Within PBEsol, In3GaAlSb5 [Cm] (remark: doubtful: it includes the strain energy of another functional's geometry) is found to have a formation energy of -0.08 eV per atom.

Measurements on unstrained Br2Mn (CdI2 type, P-3m1) find an ordered moment of 5 μB (for Mn). Within LDA, Br₂Mn [#12] ([010]–[001] shear strain: +3%) is found to have a largest spin moment on one atom of 4.691 μB, an energy relative to the unstrained cell of 0.538 meV/atom and a shear stress of 0.233 GPa.

Bi₂GeSb₂Te₇ [#164] was studied in LDA (VWN), where its theoretical band gap equals 0.21 eV.

GeMn₃O₄ [#8] was studied in PBE, where its theoretical band gap equals 0.00 eV.